Calculated properties

Calculations on MnPd₄ (I4/m, #87) with r2SCAN yield a mean E_vac for a set of vacancies of 1.39 eV.

With r²SCAN+rVV10, we obtain for Cd₃₁CmAsTe₂₃S₈ (Cm, #8) (remark: the magnetic order is undecided) a maximum local moment m_max of 6.71 μ_B, a net magnetization of 0.04 T and a ferromagnetic stabilization energy relative to the lowest competing magnetic order of 0.0 meV per magnetic atom.

Calculations on RbNa₅Ba₃O₆ (P2₁/m, #11) with PBE0 yield an atomic volume of 19.3 A^3/atom.

Calculations on NiCu₂Al₃ (R3̄m, #166) with r2SCAN yield a bulk modulus B_0 of 140 GPa.

Calculations on Ca2MgSi3 (Pnnm) with PBEsol yield a ΔH_f of -0.45 eV/atom.

Calculations on interstitial Na in rhombohedral BiAlO3 (R3c) with the study of a defect (r²SCAN, against HSE06's band edges) yield an E_form (mid-gap Fermi level, growth conditions favoring the defect) of 3.75 eV and a Na_i formation energy (E_F at midgap, elemental Na reference) of 1.94 eV.

Calculations on a Hf₁₀Ge₇(101̄1) slab (P3̄1m, #162) with r2SCAN yield a surface energy of 1.85 J/m2.

With the study of doping limits (r²SCAN, against HSE06's band edges), we obtain for HfSi5N8 (C2/m) an E_pin(p-type) − E_VBM of 0.88 eV and an n-type doping limit below the conduction band minimum of -0.61 eV.